Simulation summary

| compound | system | method | remark | result |
|---|---|---|---|---|
| a Ga dangling bond (backed by three N) with Si in place of the Ga near the interface of Si3N4 on the polar faces of GaN | 0.6 Å into the GaN from interface 1, the Ga face, (0001), of GaN against Si3N4 | HISS | one site in one model; the defect moves or rebonds away from this site; a nearby site is lower; its depth differs with its charge; the same calculation in HSE06 missed its lab check | E_t − E_v (+2/+1), GaN 2.42 eV |
| O vacancy with added F near the interface of SiO2 on the polar faces of GaN | 0.7 Å into the amorphous SiO2 from interface 1, the Ga face, (0001), of GaN against SiO2 | HISS | one site in one model; one charge is only metastable; the same calculation in HSE06 missed its lab check | E_t − E_v (0/-1), GaN 4.11 eV |